DFT results

Task: estimate the HSE06 result for ordered HgS₀.₅Te₀.₅ [I4̄2d].
Answer: theoretical band gap 0.00 eV

Task: estimate the LDA result for RuCu₂Al₄ [Cmmm].
Answer: theoretical band gap 0.00 eV

Q: What does LDA give for ScTiMn₄ [F4̄3m] (parallel (FM) spin order)?
A: The theoretical band gap is 0.00 eV.

Q: What does PBEsol+DMFT give for LaMnSiN [P4/nmm] (-2.4% [001] uniaxial strain)?
A: The theoretical band gap is 0.00 eV.

Q: What does SCAN0 give for YLuN₂ [P3̄m1]?
A: The theoretical band gap is 1.91 eV.

Q: What does HSE06 give for Sc₄IrAg₂Zn [R3̄m] (under 4 GPa)?
A: The theoretical band gap is 0.00 eV.

Task: estimate the evGW0@r2SCAN result for Sc₂CF₂ [R3̄m].
Answer: theoretical band gap 2.37 eV

Task: estimate the RS-DDH result for C₄H₃N₃ [Pc] (under 3 GPa).
Answer: theoretical band gap 6.59 eV

Experiment gives unstrained TiS3 (P21/m) a band gap of 1.3 eV.
Q: What does HSE06+D3 give for TiS₃ (titanium trisulfide) [P2₁/m] ([010], [001] shear strain component = +4.5%)?
A: The theoretical band gap is 1.04 eV.

Task: estimate the HSE06 result for BaAgTeF [P4/nmm].
Answer: theoretical band gap 2.62 eV

Q: What does HSE06 give for CuNCO [Cmcm]?
A: The theoretical band gap is 3.01 eV.

Experiment gives unstrained LiNbO3 (R3c) a band gap of 4.0 eV (approximate).
Task: estimate the HSE06 result for ilmenite-type LiNbO3 [R-3] (+1.5% uniaxial strain along [1-100]).
Answer: theoretical band gap 5.55 eV

Task: estimate the r2SCAN result for ordered Mg₀.₅Cd₀.₂₅Hg₀.₂₅Te [I4̄].
Answer: theoretical band gap 1.59 eV

Q: What does SOGGA give for Ti₃AuIn₂ [P4/mmm]?
A: The theoretical band gap is 0.00 eV.

Q: What does evGW0@PBEsol give for Pb2ZnS2Se [Cmc21] (-1.5% biaxial strain in the (001) plane)?
A: The theoretical band gap is 1.35 eV.

Q: What does PBEsol give for PbHgSe2 [P4/mmm]?
A: The theoretical band gap is 0.00 eV.